Calculated properties

1. silver pyrosulfate (P-1, triclinic): r2SCAN electron effective mass along a direction 13° from the reciprocal axis c* 0.55 m_0, effective mass of electrons in the plane perpendicular to that direction 0.49 m_0
2. K2AgSbS4 (Pnn2): r2SCAN+rVV10 electron effective mass me* along the b direction 0.52 m_0, me* along c 0.54 m_0, electron effective mass along the a axis 0.54 m_0